Calculated properties

ordered Mg0.2Zn0.8O in R3m, no. 160 was studied in DFT (PBEsol) (remark: without LO-TO splitting), where its highest-frequency Γ mode without LO–TO splitting equals 603 1/cm. Within DFT (PBEsol), CoW2 in Fmmm, no. 69 (remark: without LO-TO splitting) is found to have a highest-frequency Γ mode without LO–TO splitting of 239 1/cm. ordered Sn0.8Ge0.2Se in R-3m, no. 166 was studied in optB88-vdW (remark: without LO-TO splitting), where its highest-frequency Γ mode without LO–TO splitting equals 157 1/cm. GePbSi4 in Imm2, no. 44 was studied in DFT (PBEsol) (remark: without LO-TO splitting), where its highest-frequency Γ mode without LO–TO splitting equals 451 1/cm. Within hybrid DFT (HSE06), HgSnSr in P6_3mc, no. 186 (uniaxial [0001] strain of +1%) (remark: without LO-TO splitting) is found to have a highest-frequency Γ mode without LO–TO splitting of 137 1/cm. HfNbSi4W2 in Pm, no. 6 was studied in MACE-MPA-0 (machine-learned potential) (remark: without LO-TO splitting), where its highest-frequency Γ mode without LO–TO splitting equals 401 1/cm. Within DFT (r2SCAN), Mg2NiAu in Fm-3m (remark: without LO-TO splitting) is found to have a highest-frequency Γ mode without LO–TO splitting of 296 1/cm. Within DFT (PBEsol), MnP-type PdSi in Pnma (-1% biaxial strain in the (001) plane) (remark: without LO-TO splitting) is found to have a highest-frequency Γ mode without LO–TO splitting of 388 1/cm. Within r²SCAN+D3(BJ), BrS2Sb2ScSe2 in C2/m, no. 12 (uniaxial [010] strain of -1%) (remark: without LO-TO splitting) is found to have a highest-frequency Γ mode without LO–TO splitting of 300 1/cm. Within DFT (PBEsol), CuAl2-type NiZr2 (remark: without LO-TO splitting) is found to have a highest-frequency Γ mode without LO–TO splitting of 226 1/cm. Within DFT (PBEsol), F6NaRh in R-3, no. 148 (remark: without LO-TO splitting) is found to have a highest-frequency Γ mode without LO–TO splitting of 631 1/cm. Within SevenNet-0 (machine-learned potential), CoPt5 in P-62m, no. 189 (remark: without LO-TO splitting) is found to have a highest-frequency Γ mode without LO–TO splitting of 124 1/cm. BF4In in I-42m, no. 121 was studied in DFT (r2SCAN) (remark: without LO-TO splitting), where its highest-frequency Γ mode without LO–TO splitting equals 1023 1/cm. MgTe4Y2 in R-3m, no. 166 was studied in BEEF-vdW (remark: without LO-TO splitting), where its highest-frequency Γ mode without LO–TO splitting equals 228 1/cm. AgSSeY in P3m1, no. 156 (ε_biax = -1% in the (0001) plane) was studied in DFT (r2SCAN) (remark: without LO-TO splitting), where its highest-frequency Γ mode without LO–TO splitting equals 331 1/cm. Within PET-OMAD-S (machine-learned potential), Al6Ge2Pd in P-62m, no. 189 (remark: without LO-TO splitting) is found to have a highest-frequency Γ mode without LO–TO splitting of 334 1/cm. Within DFT (PBEsol), Bi2O2Te in I4/mmm, no. 139 (under uniaxial strain of +3% in the [001] direction, other dimensions fixed) (remark: without LO-TO splitting) is found to have a highest-frequency Γ mode without LO–TO splitting of 388 1/cm. Al2B3As3Sb2 in Imm2 was studied in MACE-MPA-0 (machine-learned potential) (remark: doubtful: it relaxed to a cell whose proportions differ from the given one's by over 8%; without LO-TO splitting), where its highest-frequency Γ mode without LO–TO splitting equals 449 1/cm. CaClPSr in P3m1, no. 156 was studied in PET-OMAD-S+D3(BJ) (machine-learned potential) (remark: without LO-TO splitting), where its highest-frequency Γ mode without LO–TO splitting equals 270 1/cm. Within SG4, ordered In0.75Ga0.25Sb0.25As0.75 in Amm2, no. 38 (ε_biax = +3.6% in the (100) plane) (remark: without LO-TO splitting) is found to have a highest-frequency Γ mode without LO–TO splitting of 210 1/cm. Within hybrid DFT (HSE06), AgAuBa2O4 in C2/m, no. 12 (remark: without LO-TO splitting) is found to have a highest-frequency Γ mode without LO–TO splitting of 609 1/cm. Within DFT (r2SCAN), CsKH2S2 in Pm (+1% biaxial strain in the (100) plane) (remark: without LO-TO splitting) is found to have a highest-frequency Γ mode without LO–TO splitting of 2659 1/cm. Lu2O6W in I-42m, no. 121 was studied in PET-MAD-S 1.6 (machine-learned potential) (remark: without LO-TO splitting), where its highest-frequency Γ mode without LO–TO splitting equals 1009 1/cm. CdAsO2Cl in P21/m was studied in DFT (r2SCAN) (remark: without LO-TO splitting), where its highest-frequency Γ mode without LO–TO splitting equals 670 1/cm.